| Formula | Symmetry | System | Method | Single-axis r.m.s. atomic displacement √⟨u²⟩ of Pb at T = 298 K (r2SCAN meta-GGA) [Å] |
|---|---|---|---|---|
| Y2Pb3Si3O12 | No. 176 | element: Pb | r²SCAN, harmonic | 0.092 |